First-principles data

## Ti solute atom at the Σ9 (114) symmetric tilt grain boundary about the [1-10] axis in body-centred cubic W, solute on the W site 2.0 Å away from the interface plane, boundary area of 0.85 nm² per solute atom
DFT (r2SCAN) results
remark: this method missed its lab check
solute segregation energy, referenced to a substitutional site in bulk W (negative values favour segregation): 0.29 eV

## NbC (Fm-3m), Cd migration by the vacancy mechanism, on C's site, paired with a vacancy of C
RPBE on r2SCAN geometries results
remark: the same calculation in r2SCAN missed its lab check; the ideal crystal is unstable in this method
diffusion activation energy at constant vacancy concentration: 2.77 eV

## OH-terminated amorphous InGaZnO4 (6.9 OH nm⁻²), O atom (in C2H7GaNO; bonded to H and Ga; accepting an H bond from O) of the adsorbed product of the step O-Ga(NMe2)2* + H2O → O-Ga(NMe2)(OH)* + HNMe2 (earlier: Ga(NMe2)3 monomer binds at O-H and loses NMe2 as HNMe2), coverage 0.86 × 10¹⁴ cm⁻²
r2SCAN on r2SCAN+rVV10 geometries results
remark: one small patch, and a learned potential made the glass; the surface is metastable, as it has a lower form; the product may have lower forms
ground-state QTAIM charge of O: -1.27 e
q_Bader(O) with the core hole (hole charge included): -0.82 e
gain in QTAIM electron population of the adsorbate due to the core hole (exaggerates the charge transfer): 0.22

## 4H-SiC, substitutional S impurity at the C site paired with a native C interstitial (S_C–C_i), 4H polytype, charge +1, spin 1/2, on the hexagonal site of C, about C1 symmetry, nucleus: Si with 4 C at 1.86 to 1.89 Å, 2.25 Å from the atom with the most spin
DD-PBE0 on HSE06 geometries results
remark: the isotropic part lacks core polarization
isotropic hyperfine interaction with the ²⁹Si nucleus: -28.0 MHz
axial component b of the ²⁹Si hyperfine tensor (A∥ = a + 2b): -2.01 MHz

## ZrSiO4 in non-crystalline form, reaction Si-O + H2 → Si-H + H-O of one molecule with one Si-O bond, one bond chosen as representative, 1.64 Å long, coordination 4 O at the attacked Si and 2 Si at the leaving O, angle at that O 120°
r2SCAN+rVV10 results
remark: a learned potential made the glass; other bonds change too
change in zero-point energy on reaction (from the free molecule and the empty glass): 0.25 eV

## Ni interstitial in a-La2Hf2O7, E_F = E_g/2 above the VBM
HSE06 on r2SCAN geometries results
remark: not checked against measurements; a learned potential made the glass
charge state with the lowest formation energy: 2 e

## monoclinic HfO2, substitutional Al impurity at the Hf site paired with a substitutional Ta impurity at the Hf site (Al_Hf–Ta_Hf), in the q = 0 charge state
DFT (r2SCAN) results
Bader charge of one O atom 1.0 Å from the defect center: -1.35 e
Bader charge of one O atom 1.7 Å from the defect center: -1.25 e
Bader charge of one O atom 2.4 Å from the defect center: -1.43 e
Bader charge of one O atom 2.5 Å from the defect center: -1.25 e
Bader charge of one O atom 2.7 Å from the defect center: -1.43 e
mean Bader charge on 2 O atoms at 2.9 Å from the defect centre: -1.36 e

## elementary step CH3CH(CH3)NCCH2* → CH3C(CH3)NCCH2* + H* on the Al/Cu-terminated η2-CuAl(001) surface, with cell axes ordered b < c < a
r2SCAN+rVV10//rev-vdW-DF2 results
remark: not checked against measurements
Δ_rE for separately adsorbed species: 0.81 eV

## an N vacancy near the interface of SiO2 on the polar faces of Al0.25Ga0.75N, 3.9 Å into the Al0.25Ga0.75N from interface 1, the metal face, (0001), of Al0.25Ga0.75N against SiO2, at a site bonded to 2 Al + 2 Ga
hybrid DFT (HSE06) results
remark: one site in one model; a metastable level; includes a wider rearrangement of the stack; this method missed its lab check
E(+2/+1) − E_V, with E_V of Al0.25Ga0.75N: 0.56 eV
CTL (+2/+1) depth below the Al0.25Ga0.75N CBM: 3.15 eV
thermodynamic transition level ε(+2/+1) relative to the valence band maximum of amorphous SiO2: 1.49 eV
trap depth below the conduction band of amorphous SiO2, +2/+1 transition: 5.98 eV

## Nd-doped, O-deficient anatase TiO2 (2 Nd_Ti + 1 V_O in 16 f.u.), most stable of the configurations tested, unstressed, P1 space group
r2SCAN+rVV10 results
remark: not checked against measurements; the anatase cell is partly reconstructed
maximum atomic displacement from ideal positions: 1.59 Å

## c-BN, substitutional Pt impurity at the B site (Pt_B)
DD-RSH-CAM results
remark: spin-orbit coupling matters here, and is left out; less sure for a partly filled d or f shell
(-1/-2) CTL above the VBM: 5.25 eV
(-1/-2) CTL below the CBM: 1.29 eV

## amorphous indium gallium zinc oxide with an atomic ratio of In:Ga:Zn = 1:4:1, O atom (bonded to 2 Ga and 1 Zn; 3.80 Å from the defect) at interstitial H (charge +1; as a hydroxyl; nearest metals Zn at 2.5 Å, Ga at 2.6 Å, In at 2.6 Å, Ga at 2.8 Å and Ga at 2.8 Å)
DFT (r2SCAN) results
remark: not checked against measurements; a learned potential made the glass; includes a lasting rearrangement of the glass; without the cell's charged background, about 0.2 eV higher per unit of positive charge; with the core hole its sign may differ
O 1s BE shift (initial state only) vs. mean O BE of the defect-free film: -0.22 eV
O 1s binding energy shift in the initial-state approximation, relative to the same atom without the defect: 0.12 eV

## C (Fd-3m), Be substitutional paired with an O substitutional (Be_C–O_C), lowest-energy structure taken separately for each charge
hybrid DFT (HSE06) results
formation energy relative to the unstrained crystal at -1.5% hydrostatic volume strain, defect charge 0: 175 meV
formation energy relative to the unstrained crystal at +1.5% hydrostatic volume strain, defect charge 0: -177 meV
ΔE_f at -2% biaxial strain in the (001) plane, lowest-energy defect orientation, q = 0: 383 meV
ΔE_f at +2% biaxial strain in the (001) plane, lowest-energy defect orientation, q = 0: -441 meV
E_form(ε = -1%) − E_form(ε = 0), uniaxial σ ∥ [110], q = 0, lowest-energy orientation: 77 meV
E_form(ε = +1%) − E_form(ε = 0), uniaxial σ ∥ [110], q = 0, lowest-energy orientation: -128 meV

## slab of hexagonal wurtzite Al0.75Y0.25N(0001) in contact on both sides with the (0001) surface of short-circuited zirconium electrodes, 8 cation planes thick, ordered alloy with zigzag chains of the rarer cation, hcp Zr strained to fit the film, single domain, at the interface that the polarization points away from
r2SCAN+rVV10 results
remark: not checked against measurements; an interface reacted
number of contacts per unit area between film Y and electrode Zr atoms: 10.7 per nm²
shortest Y(film)–Zr(electrode) distance: 3.05 Å
mean separation of film Y and electrode Zr atoms in contact across the interface: 3.41 Å

## bare cubic TaN(100), distorted, C atom (bonded to 3 H and Si; one of 3 alike) of intact adsorbed SiMe3(OMe), coverage 0.65 per nm²
PBEsol ΔSCF on r2SCAN+rVV10 geometries results
remark: its lab check passed, but had no case like this; the thin slab distorts; the surface is metastable, as it has a lower form; the slab is probably too thin, so it may be 0.4 eV off; at best metastable, as a reacted form is lower; a charge-transfer final state, so the main line may lie higher
binding energy of the C 1s photoemission line (zero at the Fermi level, calibrated using one measured line): 286.00 eV

## ZrO2 in the polar orthorhombic Pca2_1 structure with Sr replacing 3.12% of the cations and O vacancies on 1.56% (compensating) and 1.56% (uncompensated) of the O sites, cell and ions relaxed to zero stress, single Zr31SrO62 SQS cell, single-domain state, 1 along the long axis, 3 along P measured from the fluorite phase
DFT-PBEsol results
remark: not checked against measurements
C11: 343 GPa
C22: 345 GPa
C33: 340 GPa
C23: 117 GPa
C13: 111 GPa
C12: 139 GPa

## α-quartz SiO2 (P3221), F on O's site next to a vacancy of O, net spin 0 μB at charge +1 and 1 μB at charge 0
HISS results
remark: one vibration describes it poorly; such values missed their lab check
HR factor, q = +1, starting at the q = 0 geometry: 43
effective phonon energy at charge +1, +1/0 configuration coordinate: 47 meV
HR factor, q = 0, starting at the q = +1 geometry: 63
effective phonon energy at charge 0, +1/0 configuration coordinate: 36 meV
photoluminescence linewidth at 0 K for recombination of a valence-band hole with the defect in charge state 0: 0.64 eV

## pristine C54 TiSi2(001), C atom (bonded to 3 H and N; one of 6 alike) of intact adsorbed ZrCp(NMe2)3, coverage 0.64 × 10¹⁴ cm⁻²
PBEsol ΔSCF on r2SCAN+rVV10 geometries results
remark: not checked against measurements; the thin slab distorts; the surface is metastable, as it has a lower form; at best metastable, as a reacted form is lower
C 1s binding energy plus the adsorbate-free surface's work function, minus the 1s binding energy of C bonded to 3 H and N in gas-phase ZrCp(NMe2)3: -1.15 eV

## RuOF4 on NH/Ru(0001) at a precoverage of 7.9 NH/nm², 1.02 nm² of surface per periodic cell
r2SCAN+rVV10//rev-vdW-DF2 results
remark: the same calculation in rev-vdW-DF2 missed its lab check on clean surfaces; the layer rearranges into a higher form than its reference, and a lower one may exist
energy of adsorption (negative = exothermic): -5.22 eV
adsorption energy difference from the bare surface (positive if weaker): 0.19 eV

## β-Si3N4(0001) with 6.0 Si-H and 6.0 NH per nm², surface Si atom (bonded to 3 N, and to O of the adsorbate; 0.1 Å below the adsorbate-free surface's top heavy atom) beside reacted O3 (split into OH (with H from the slab, on Si), O (on Si) and O (on N)), coverage 0.67 × 10¹⁴ cm⁻²
r2SCAN ΔSCF on r2SCAN+rVV10 geometries results
remark: its lab check passed, but had no case like this; other products may be lower
Si 2p3/2 binding energy (referenced to the vacuum level of the adsorbate-free surface, calibrated to one measured line): 106.11 eV
ΔE_B(Si 2p3/2) relative to the substrate line: 0.48 eV
Si 2p3/2 initial-state shift vs. the substrate line: 0.28 eV
ΔBE_final(Si 2p3/2) vs. substrate peak: 0.20 eV

## isolated Nb adatom on Os(0001) at an A step (square microfacet)
transition-state theory on RPBE with r2SCAN+rVV10's prefactor results
remark: the same calculation in r2SCAN+rVV10 missed its lab check on barriers
per-path rate constant for hopping along the foot of the step at 25 °C: 4.1e-06 s⁻¹
per-path rate constant for hopping along the foot of the step at 100 °C: 0.017 s⁻¹
per-path rate constant for hopping along the foot of the step at 250 °C: 240 s⁻¹
per-path rate constant for hopping along the foot of the step at 400 °C: 46000 s⁻¹

## HfZrO4 (Pc), substitutional Ta impurity at the Hf site (Ta_Hf), overall spin moment 2 μB when the defect charge is -1, 1 μB when it is -2
hybrid DFT (HSE06) results
remark: one charge is never the lowest (negative U); the host also self-traps holes; such values missed their lab check
photoluminescence linewidth at 0 K for recombination of a valence-band hole with the defect in charge state -2: 0.46 eV

## TiN(111)–orthorhombic Hf0.5Zr0.5O2–TiN(111) sandwich structure with its oxygen content raised by 5.6 atoms/nm², Ti atom (bonded to 3 N at 1.98 to 2.11 Å, 2 O at 2.15 to 2.17 Å and 1 Cl at 2.35 Å; bonded to the added Cl; in the electrode's outer plane that the polarization points towards) at Cl on O's site (1.5 Å into the orthorhombic Hf0.5Zr0.5O2 from the electrode's outer plane that the polarization points towards) in a stack
r2SCAN ΔSCF results
remark: atoms' shifts narrowly missed their lab check; one small model of the interface; the oxide has a head-to-head domain wall
E_B(Ti 2p, with defect) − E_B(Ti 2p, same atom without defect): -0.36 eV

## gas-phase ligand transfer Hf(N(CH3)2)4 + BCl3 -> Hf(N(CH3)2)3Cl + BCl2N(CH3)2
ωB97M-V//ωB97X-D3(BJ) results
transmission coefficient κ (Eckart tunneling, highest TS, 100 °C): 1
transmission coefficient κ (Eckart tunneling, highest TS, 200 °C): 1
transmission coefficient κ (Eckart tunneling, highest TS, 300 °C): 1
transmission coefficient κ (Eckart tunneling, highest TS, 400 °C): 1